With r2SCAN meta-GGA, we obtain for Ba2MgAgAu (P4/nmm) an electric field gradient (EFG) Vzz at gold nuclei of 3.17 ×10²¹ V/m², an electric field gradient asymmetry η at the gold nucleus of 0.00, an absolute value of eQV_zz/h at the gold nucleus of 42.0 MHz and a highest-frequency Au NQR line of 21.0 MHz.